formula & space group & case & functional & remark & result \\
\hline
Ag2O3 & Fdd2 & -1.5% uniaxial strain parallel to [001] & HSE06 & - & lowest zone-centre optic mode frequency (negative when imaginary) 115.9 cm⁻¹ \\
AuRhS2 & R-3m & - & TASK & - & direction-averaged hole mass m_h (harmonic mean) 0.682 m0 \\
Cs2Na2OI2 & I4/mmm & - & LDA & doubtful & direction-averaged hole mass m_h (harmonic mean) 1.723 m0 \\
CaLaAgSe3 & P21/m & - & rSCAN & - & direction-averaged hole mass m_h (harmonic mean) 0.694 m0 \\
NiO & P3m1 & - & BEEF-vdW & - & magnetic moment per atom 0.99 Bohr magnetons per atom \\
FeCoNi3 & Cm & - & r²SCAN & - & D(E) averaged from about 0.4 eV below to about 0.4 eV above E_F 0.920 states/eV per atom; spin polarisation in the vicinity of the Fermi level -69.76 %; maximum spin magnetic moment on a single atom 2.871 Bohr magnetons \\
InSbSSe2 & P3m1 & +1.5% shear strain between [11-20] and [1-100] & HSE06+D3(BJ) & without LO-TO splitting & highest Γ-point phonon frequency 246 cm⁻¹ \\
HfNiC & P-62m & - & PBEsol+DMFT & - & calculated bandgap 0.00 eV \\